Computed values

intermediate (IM) on the aqueous-phase pathway for Ga–N bond breaking by NH3 in the Ga(OH)2(H2O)-NHGa(OH)2(H2O) cluster model of GaN, 3 further explicit waters, etchant at 1 mol/L, a path on which the metal first binds the new group; at this point: with the bond whole and a new group other than water on the metal | ωB97M-V/SMD//B3LYP-D4 | Wiberg bond order (WBO) of the gallium–nitrogen bond to the leaving group 0.50
transition state 1 in the aqueous-phase Ga–N scission of the GaN model cluster GaCl2(H2O)-NH2 by HBr, 3 further explicit waters, etchant at 1 mol/L, its parts already together, a path on which the metal first binds the new group; at this point: Ga-Br forms | ωB97M-V/SMD//B3LYP-D4 | Wiberg bond order (WBO) of the gallium–nitrogen bond to the leaving group 0.45 | Wiberg index of the developing Ga···Br bond 0.29